the spin-polarised Bethe-Salpeter equation (on G0W0's levels from HSE06) run on PdV2O6 (No. 136) finished: lowest crystal-field (d-d) exciton energy calculated with the BSE = 0.79 eV
DFT (r2SCAN) run on Y3GaO (No. 62) finished: shear modulus = 34 GPa, tensile modulus = 90 GPa
DFT (r2SCAN) run on ordered Hf1.5Ti0.5InC (No. 156) finished: unscreened plasma frequency ωp from the r²SCAN functional = 3.98 eV, ρ(300 K) for 8 nm × 8 nm wire from r2SCAN = 18.0 μΩ cm, r2SCAN electron-phonon resistivity at 77 K in the Ziman approximation = 1.75 μΩ cm, Drude momentum relaxation time at room temperature calculated with r²SCAN = 24.4 fs, phonon-limited (1/ρ)(dρ/dT) at room temperature from r2SCAN = 0.394 % per K, resistivity anisotropy ρ_max/ρ_min (r2SCAN) = 5.48
r2SCAN+U run on Cs2KMoF6 (No. 225), (111) facet finished: E_surf = 0.37 J m-2
hybrid DFT (HSE06) run on Cu3MgFe2O8 (No. 12), temperature: 300 (remark: without scattering by spins) finished: maximum directional lattice thermal conductivity κ_lat at room temperature (BTE with HSE06 force constants) = 27.49 W/m·K, mean lattice contribution to the thermal conductivity at room temperature with all elements monoisotopic (Boltzmann equation, HSE06) = 25.14 W/m·K, a-axis lattice thermal conductivity at room temperature (BTE, HSE06) = 22.21 W/m·K, κ_lat along the b axis at room temperature from the phonon Boltzmann equation in HSE06 = 27.49 W/m·K, lattice thermal conductivity along the c axis at room temperature (BTE, HSE06) = 24.65 W/m·K
DFT (r2SCAN) run on Zr15VO32 (No. 1) finished: largest d33 over all crystal orientations = 1.9 pC/N, highest longitudinal piezoelectric stress constant = 0.45 C/m2, maximum e31,f = 0.34 C/m2, hydrostatic piezoelectric coefficient dh = 1.2 pC/N, maximum shear-mode piezoelectric charge coefficient = 3.4 pC/N
hybrid DFT (HSE06) run on ZrSnO4 (No. 65) (remark: without LO-TO splitting) finished: highest-frequency Γ mode without LO–TO splitting = 775 cm-1
a thermal average over PBEsol's bands (fitted to HSE06's) run on K2CaP2O6 (C2/m) finished: HSE06 conductivity effective mass of electrons = 0.699 m0
DFT (r2SCAN) run on Ca2AuZn3 (No. 8) finished: calculated energy band gap = 0.00 eV
hybrid DFT (HSE06) run on RaZnOSe (No. 63) finished: calculated lowest direct bandgap = 2.64 eV, bandgap calculated with spin–orbit coupling (SOC) = 2.56 eV, crystallographic density Dx = 7.23 g/cm^3, decomposition energy (negative if stable) = 46 meV atom⁻¹
DFT (r2SCAN) run on ZnSb2O6 (zinc antimonate) (No. 136), (110) facet finished: E_vac − E_VBM = 7.59 eV
DFT (r2SCAN) run on BeAl2Te4 (No. 82), (101) facet (remark: may be polar) finished: E_surf = 0.41 J m-2
G₀W₀@r2SCAN, with spin-orbit coupling where it matters, averaged at 300 K, over all directions run on ZrGeO4 (I41/a) finished: G₀W₀ mean hole effective mass mh* = 3.41 m0
DFT (r2SCAN) run on EuF2 (europium(II) fluoride) (No. 225) finished: ΔHf = -4.09 eV/atom [measured: formation enthalpy = -1188 kJ/mol]
r2SCAN's bands fitted to HSE06's (with spin-orbit coupling) run on BaSiP2 (C2/c) finished: SOC-included HSE06 gap of the input bands = 1.43 eV
r2SCAN+rVV10 run on Hg8In (C2/m), (130) surface finished: E_surf = 0.44 J m-2
DFT (r2SCAN) run on ScHf2N3 (C2/m) finished: ΔHf = -2.07 eV/atom
Boltzmann equation in the hybrid HSE06, with Sn's mass set to 47.9 run on Ba2HfSnO6 (No. 225), temperature: 300, mass of: Sn, mass: 47.9 finished: average κL at room temperature (HSE06 BTE, one element's mass modified) = 8.25 W/m·K, largest eigenvalue of the κl tensor at room temperature (Peierls–Boltzmann equation, HSE06, mass of one species rescaled) = 8.25 W/m·K, lattice thermal conductivity along the least conductive direction at room temperature (BTE, HSE06, atomic mass of one element changed) = 8.25 W/m·K, κph along the most conductive direction divided by κph along the least conductive at room temperature (Peierls–Boltzmann equation, HSE06, one element's mass artificially changed) = 1.00, average isotopically pure lattice thermal conductivity at room temperature (BTE, HSE06, atomic mass of one element changed) = 8.30 W/m·K, mean frequency-normalised phonon broadening at room temperature from HSE06 Boltzmann transport with one element's atomic mass artificially changed = 1.72 %
r2SCAN+rVV10 run on BaCaMgP2 (Cmc21) finished: maximum directional lattice thermal conductivity at room temperature from the Boltzmann transport equation with r2SCAN = 3.40 W/m·K
Boltzmann equation in the hybrid HSE06+D3 run on Ca2In2S5 (P-3m1), temperature: 300 finished: direction-averaged lattice thermal conductivity κ_lat at room temperature from the HSE06 phonon BTE = 8.16 W/m·K, lattice thermal conductivity along the least conductive direction at room temperature (BTE, HSE06) = 2.18 W/m·K, κph anisotropy ratio (max/min, 300 K, HSE06-BTE) = 5.11, mean frequency-normalised phonon linewidth at room temperature from HSE06 Boltzmann transport = 1.17 %, relative weight of the Wigner coherence term in κ_lat at room temperature (BTE with the HSE06 hybrid functional) = 1.88 %
DFT (r2SCAN) run on TmGaO3 (Pnma), temperature: 300, grain: 20 finished: maximum directional lattice thermal conductivity at room temperature from the Boltzmann transport equation with r2SCAN = 6.76 W/m·K, κL (avg., isotopically pure, 300 K, r2SCAN-BTE) = 6.54 W/m·K, four-phonon scattering fraction for heat-carrying modes at room temperature from the Boltzmann transport equation with r2SCAN = 8.7 %, Λ50 at room temperature (phonon BTE, r2SCAN) = 47.8 nm, phononic thermal conductivity κph parallel to the crystallographic a axis at room temperature from the BTE at the r2SCAN level = 6.54 W/m·K, BTE-calculated b-direction phonon thermal conductivity κph at room temperature in r2SCAN = 6.23 W/m·K
r2SCAN+U run on double perovskite Ba2MnMoO6, (100) facet finished: E_surf = 1.09 J m-2
Eliashberg theory (on r2SCAN's linear response, with PBEsol's spin-orbit correction) run on BiGeTe3 (R3m) finished: linear specific heat coefficient γel (r2SCAN, incl. any SOC correction) = 12.93 mJ/(mol K²), Tc (anisotropic Eliashberg, r2SCAN, any SOC correction included) = 2.5 K, λe-ph = 0.80, superconducting critical temperature Tc from the isotropic Eliashberg equations = 2.4 K, superconducting gap variation across the Fermi surface (r2SCAN, SOC-corrected where applicable) = 36 %, clean-limit London penetration depth (r2SCAN, with any spin-orbit correction) = 83 nm
r2SCAN with independent particles and HSE06's gap run on Pb(C3H2O2N3)Br·H2O (No. 33) finished: Abbe's number = 27.3, variation of the optical absorption onset with polarisation = 0.17 eV, ion-clamped dielectric constant within the independent-particle approximation (IPA) = 3.24, maximum theoretical power conversion efficiency (PCE) of a solar absorber layer 500 nm thick = 0.0 %, optical absorption coefficient α at 589 nm = 0.00 per μm
hybrid DFT (HSE06) run on Ge2Te3 (No. 5) finished: calculated lowest direct bandgap = 1.23 eV
DFT (r2SCAN) run on La6TcO12 (No. 148) (remark: the magnetic order is undecided) finished: max. atomic moment = 0.56 μ_B, Js = 0.04 T, ferromagnetic stabilization energy relative to the lowest competing magnetic order = 0.0 meV per magnetic atom
DFT (r2SCAN) run on Pd8GaGe2 (No. 71) finished: ρph(300 K) along the best-conducting direction (r2SCAN, SOC-corrected where applicable) = 13.21 μΩ cm
Boltzmann equation in r2SCAN+U, with Ga's mass set to 27 run on Ga2VO4 (No. 91), temperature: 300, grain: 50, mass of: Ga, mass: 27.0 (remark: without scattering by spins) finished: κl,avg (300 K, BTE, r2SCAN+U, mass of one element modified) = 31.91 W/m·K, phonon thermal conductivity κph in the best heat-conducting direction at room temperature with the mass of one atomic species altered (Boltzmann transport, r2SCAN with a Hubbard U correction) = 32.27 W/m·K, lattice thermal conductivity along the least conductive direction at room temperature (BTE, r2SCAN+U, atomic mass of one element modified) = 31.74 W/m·K, ratio of highest to lowest directional lattice thermal conductivity at room temperature from the Boltzmann transport equation with r2SCAN+U and a modified atomic mass for one element = 1.02, r2SCAN+U BTE mean phonon thermal conductivity κph at room temperature with no isotope disorder and the mass of one element substituted = 32.03 W/m·K, a-axis lattice thermal conductivity at room temperature (BTE, r2SCAN+U, atomic mass of one element modified) = 31.74 W/m·K
DFT (r2SCAN) run on Nd2O2(O2) (No. 12) finished: volume per atom = 14.6 Å3/atom
hybrid DFT (HSE06) run on SnO2 (tin dioxide) (No. 152) finished: calculated lowest direct bandgap = 3.75 eV, crystallographic density Dx = 4.53 g/cm^3, decomposition energy (negative if stable) = 355 meV atom⁻¹ [measured: SnO2 (P42/mnm): band gap = 3.62 eV (300 K); SnO2 (rutile, P42/mnm): density = 6.994 g/cm³]
Meep, on r2SCAN run on Y2N (No. 166) finished: wire-grid polarisation extinction ratio for 365 nm light = 11.0 dB, pass-axis transmittance of the wire grid at 365 nm = 67 %
DFT (r2SCAN) run on K3InSb2 (Ibam) finished: ΔHf = -0.59 eV/atom